First-principles data

With r2SCAN+D3(BJ)-ATM, we obtain for the As_O defect in hafnium germanate (space group I41/a) (1-in-16 replacement) (remark: doubtful: it includes the strain energy of another functional's geometry) a substitution energy of 8.42 eV.
With r²SCAN, we obtain for the Mg_Nb defect in hexagonal niobium diboride (1-in-8 replacement) (remark: doubtful: it includes the strain energy of another functional's geometry) a substitution energy of 0.99 eV.
Calculations on Au substituting for Ag (10-fold site) in Ag3Te2 (space group P2) (1 in 18) with r2SCAN+rVV10 (remark: doubtful: it includes the strain energy of another functional's geometry) yield a substitution energy of 0.19 eV.
With GGA-PBEsol, we obtain for the Se_S defect (site 2 of 6) in KP2BiS6 (space group P21) (1-in-24 replacement) a substitution energy of 0.36 eV.
Calculations on the Ga_Au defect (11-fold site) in Sn2Zn3Au2 (space group P63/mmc) (1-in-12 replacement) with optB88-vdW (remark: doubtful: it includes the strain energy of another functional's geometry) yield a substitution energy of 0.85 eV.
With WC, we obtain for the Al_Zn defect in Zn2Ni6C (space group Fm-3m) (1-in-8 replacement) (remark: doubtful: it includes the strain energy of another functional's geometry) a substitution energy of -0.94 eV.
Calculations on Pd substituting for Sn in pyrite-type SnO2 (space group Pa-3) (1 in 8) with LDA (remark: doubtful: it includes the strain energy of another functional's geometry) yield a substitution energy of 4.23 eV.
With r2SCAN+D4, we obtain for the Te_Sb defect (site 4 of 5) in Al6AsSb5 (space group Cm) (1-in-30 replacement) (remark: doubtful) a substitution energy of 0.54 eV.
Calculations on Zr substituting for Al (site 1 of 2) in SrAl4O7 (space group C2/c) (1 in 8) with r²SCAN yield a substitution energy of 1.42 eV.
With LDA, we obtain for the As_P defect in U2PN2 (space group P-3m1) (1-in-6 replacement) (remark: doubtful: it includes the strain energy of another functional's geometry) a substitution energy of 0.44 eV.
Calculations on the La_Y defect in AlScY2O6 (space group P21/c) (1-in-8 replacement) with r²SCAN yield a substitution energy of 0.49 eV.
Calculations on the Sn_V defect in VCsCl6 (space group F-43m) (1-in-4 replacement) with r²SCAN yield a substitution energy of 2.06 eV.
With optB88-vdW, we obtain for Al substituting for As in ScPd5As (space group P4/mmm) (1 in 4) (remark: doubtful: it includes the strain energy of another functional's geometry) a substitution energy of -1.23 eV.
With GGA-PBEsol, we obtain for the Mo_Fe defect in Pd3Fe (space group I4/mmm) (1-in-8 replacement) a substitution energy of -0.02 eV.
Calculations on Be substituting for In in InTe (space group Fm-3m) (1 in 16) with GGA-PBEsol yield a substitution energy of 0.99 eV.
With HSE06, we obtain for the Mn_Mo defect in Mo2WTaN4 (space group P-3m1) (1-in-8 replacement) a substitution energy of 0.21 eV.